## interstitial B at the coincidence interface of Si-terminated NiSi2(111) with Ta-terminated WC-type TaN(0001), most stable site, one solute atom per 0.88 nm², matched at 7:12 surface cells, rotated by 10.9°, TaN strained by -1% and -1%
r²SCAN results
remark: an idealized interface, with no sites tried inside the TaN
shortest B-Si distance from the solute: 2.07 Å
shortest B-Ni distance from the solute: 2.12 Å
shortest B-Ta distance from the solute: 2.38 Å
Bader charge of the B solute: -1.10 e
Voronoi volume of the B solute: 11.0 Å³

## interstitial B at the coincidence interface of B20 CoSi(001) with Ta-terminated WC-type TaN(0001), most stable solute position, Γ = 1/1.54 atoms/nm², 8:21 interface supercell, twisted by 0°, TaN lattice strained -0.5% and -1.5%
r²SCAN results
remark: an idealized interface, with no sites tried inside the TaN; r2SCAN probably overstates its magnetism; the host has moments that may be an artifact; the interface was relaxed in a higher electronic state
shortest B-Si distance from the solute: 1.94 Å
shortest B-Co distance from the solute: 2.08 Å
shortest B-Ta distance from the solute: 2.21 Å
Bader charge of the B solute: -1.69 e
Voronoi volume of the B solute: 9.2 Å³